Calculations on wurtzite GaN alloyed with Sc at 16.7% of the cation sites ((0001)-oriented film at -2% biaxial strain, single Ga₄₀Sc₈N₄₈ special quasirandom structure) with r2SCAN (remark: the same calculation in r2SCAN+rVV10 missed its lab check) yield a basal-plane high-frequency permittivity ε∞,11, 3 ∥ c of 5.48 and an optical dielectric constant along the c-axis of 5.74. Calculations on a top Hf atom (originally bonded to 6 F) carrying 4 Br (the surface has 4 F fewer) on HfF₄ (100) (periodic surface cell, 1.52 nm² in area) with r2SCAN+rVV10 (remark: a state may be metastable) yield a Bader charge on Hf of 2.43 e, a net Bader charge of all ligands of -2.21 e, an outward displacement of the Hf atom of 1.47 Å, a minimum Hf-surface bond length of 2.12 Å and a remaining surface coordination of the Hf atom, ligands excluded of 2.